DFT results

compound & case & functional & remark & lowest-energy charge state [e] \\
\hline
an extra Zr atom in amorphous Si3N4 & Fermi level at mid-gap & r2SCAN & not checked against measurements; a learned potential made the glass; no lower charge was tried; the guest binds to a flaw of the glass in some cells & 0.00 \\
added Ga atom in a-Al3O3N & Fermi level at mid-gap & r2SCAN & not checked against measurements; a learned potential made the glass & 1 \\